Calculated properties

At the PET-MAD-S 1.6 (machine-learned potential) level, CsCl-type MgPd (Pm3̄m, no. 221) (uniaxial [001] strain of +2%) shows an energy relative to the unstrained cell of 0.424 meV/atom and a uniaxial stress, positive in tension of 0.462 GPa.
According to r2SCAN meta-GGA, cubic CsO₄Cl (uniaxial [110] strain of +0.5%) has an energy relative to the unstrained cell of -0.026 meV/atom and a uniaxial stress, positive in tension of 0.077 GPa.
At the DFT (PBE) level, ScTaO₄ (Pnc2, no. 30) (uniaxial [001] strain of -0.8%) shows an energy relative to the unstrained cell of 0.386 meV/atom and a uniaxial stress, positive in tension of -1.303 GPa.
At the PET-OMat-S (machine-learned potential) level, La3Ta2N3O4 (I-4m2) (-2.25% uniaxial strain along [110]) shows an energy relative to the unstrained cell of 3.142 meV/atom and a uniaxial stress, positive in tension of -3.160 GPa.
At the DFT (PBEsol) level, ordered CdS₀.₅Se₀.₅ (P4̄m2, no. 115) (+3% isotropic strain within the (001) plane) shows an energy relative to the unstrained cell of 6.025 meV/atom and a mean in-plane stress, positive in tension of 1.248 GPa.
At the PET-OMAD-S (machine-learned potential) level, SrGa₂ (P6/mmm, no. 191) (uniaxial [11̄00] strain of +0.8%) shows an energy relative to the unstrained cell of 0.417 meV/atom and a uniaxial stress, positive in tension of 0.652 GPa.
According to DFT (PBEsol), Na₄TiP₂O₉ (Cmme, no. 67) (+2% strain along the [001] axis, no transverse cell relaxation) has an energy relative to the unstrained cell of 1.488 meV/atom and a uniaxial stress, positive in tension of 1.843 GPa.
According to PBE+D3, ordered ZnS₀.₅Te₀.₅ (R3m, no. 160) ((0001) plane strained biaxially by +1.6%, remaining dimensions unchanged) has an energy relative to the unstrained cell of 5.051 meV/atom and a mean in-plane stress, positive in tension of 2.028 GPa.